Computed values

tetragonal RbSrBi [P4/nmm] was studied in DD-RSH-CAM with spin-orbit coupling, where its computed DD-RSH-CAM minimum direct gap minus fundamental gap equals 0.00 eV.
sphalerite-type CdSe was studied in DD-RSH-CAM with spin-orbit coupling, where its computed DD-RSH-CAM minimum direct gap minus fundamental gap equals 0.00 eV.